{"compound": "wurtzite AlN", "space_group": "P63mc, no. 186", "system": "K replacing Al (K_{Al}), net magnetization 0 μB (q = +2), 1 μB (q = +1)", "method": "HISS", "remark": "the spin is unsure; may be a broken-symmetry spin state; such values missed their lab check", "0 K emission peak width (FWHM) for capture of a CBM electron by the +2 charge state [eV]": 0.60}
{"compound": "m-HfO2", "system": "Sn replacing Hf paired with Ta replacing Hf (Sn_{Hf}–Ta_{Hf}), net magnetization 1 μB (q = -2), 2 μB (q = -3)", "method": "DFT (r2SCAN)", "remark": "the pair isn't bound at some charges; one charge would lose its carrier to a band; the host also self-traps holes; such values missed their lab check", "free-to-bound emission linewidth at 0 K (hole capture in charge state -3) [eV]": 0.48}
{"compound": "3C-SiC", "space_group": "F-43m", "system": "vanadium (V, which isn't a vacancy) on Si's site, net spin 1 μB at charge 0 and 2 μB at charge -1", "method": "DD-r²SCAN", "remark": "such values missed their lab check", "free-to-bound emission linewidth at 0 K (hole capture in charge state -1) [eV]": 0.42}